First-principles data

Q: What does PET-OMat-S (machine-learned potential) give for MgCdZn2S4 [P3m1] (P3m1 order with 40% unlike pairs)?
A: The volume is 22.4 Å³/atom.

Q: What does PBEsol give for TaV3O8 [Cmmm] (-1.6% biaxial strain in the (100) plane)?
A: The calculated band gap is 0.00 eV.

Q: What does PBE give for ordered CuIn0.5Ga0.5O2 [#164]?
A: The mean electron effective mass is 0.47 m_e.

Task: estimate the PET-OMat-S (machine-learned potential) result for ordered In0.75Ga0.25Te0.875S0.125 [#38].
Answer: volume 31.8 Å³/atom

Q: What does PBE+D3(BJ) give for SnSbF [P-6m2] (at 4 GPa)?
A: The lattice constant a is 4.471 Å, the lattice constant c is 3.359 Å, the density is 7.411 g/cm³, the mean distance to the nearest neighbour is 2.747 Å, the shortest distance from F to its first shell of neighbours is 2.581 Å and the longest distance from F to its first shell of neighbours is 2.581 Å.

Task: estimate the PBEsol result for Ca2VN3 [#15] (under biaxial strain of +2.25% in the (001) plane, other dimensions fixed).
Answer: energy relative to the unstrained cell 9.612 meV/atom and mean in-plane stress, positive in tension 4.693 GPa

Task: estimate the PET-MAD-S 1.6 (machine-learned potential) result for Hf3TaC4 [#123].
Answer: bulk modulus 229 GPa

Q: What does PBE give for ScB3O6 [C2]?
A: The volume is 11.9 Å³/atom.

Q: What does PBEsol give for a two-dimensional (2D) nanosheet of gallium(II) sulfide (fixed GaSe cell)?
A: The ionization energy is 6.08 eV.

Task: estimate the rVV10 result for WCr3O12 [#6] (-1.5% isotropic strain within the (001) plane).
Answer: energy relative to the unstrained cell 1.270 meV/atom and mean in-plane stress, positive in tension -1.103 GPa

Q: What does r2SCAN give for TiNbGe2 [#65] (at 7.5 GPa)?
A: The density of states within about 0.2 eV of the Fermi level is 0.445 states/eV per atom and the mean Fermi velocity is 4.557 10⁵ m/s.

Q: What does SevenNet-l3i5 (machine-learned potential) give for ordered Ga0.625Al0.375As0.5Sb0.5 [#8] (uniaxially strained by -1% along [100])?
A: The volume is 26.6 Å³/atom.

Task: estimate the PBE+D3(BJ) result for InBAsSb [#160].
Answer: lattice constant a 3.309 Å, lattice constant c 26.47 Å, density 6.397 g/cm³ and mean distance to the nearest neighbour 2.295 Å

Q: What does r2SCAN+rVV10 give for Nb3V3Fe2 [#160]?
A: The density of states within about 0.2 eV of the Fermi level is 0.794 states/eV per atom.

Q: What does revPBE give for GaBNP [#187]?
A: The calculated smallest direct gap is 0.269 eV.

Task: estimate the PET-OMat-S (machine-learned potential) result for ordered Ta0.75Nb0.25N [#25] (remark: without LO-TO splitting).
Answer: highest zone-center phonon frequency 612 cm-1